Simulation summary

Task: estimate the r2SCAN+rVV10 on rev-vdW-DF2 geometries result for an ordered monolayer of the thiol C12H26S (R-SH → RS* + ½ H2, R = dodecyl) on pristine (0001) facet of Co (1-molecule cell, 4.76 molecules/nm²) (remark: not checked against measurements; uncertain by about 0.2 μB).
Answer: spin moment of the ferromagnetic slab after coating minus that before 0.0 μB per molecule

Task: estimate the BEEF-vdW on rev-vdW-DF2 geometries result for an ordered monolayer of the carboxylic acid C13H26O2 (R-COOH → RCOO* + ½ H2, R = dodecyl) on pristine (111) facet of Ni (1-molecule cell, 4.81 molecules/nm²) (remark: not checked against measurements; uncertain by about 0.2 μB).
Answer: spin moment of the ferromagnetic slab after coating minus that before 0.2 μB per molecule